Computed values

According to r2SCAN + T-matrix and Boltzmann transport, Mo incorporated on the Si sublattice in 4H-silicon carbide (4H polytype, quasi-cubic (k) Si site, neutral, 2 unpaired electrons, 1e20 defects/cm³, 300 K, relaxation-time approximation) (remark: this method missed its lab check; leaves out scattering by the defect's spin or reorientation) has a phonon frequency f_50 at 50% of the accumulated κ_ph of 2.6 THz and a phonon mean free path Λ corresponding to a normalized cumulative thermal conductivity of 50% of 1100 nm.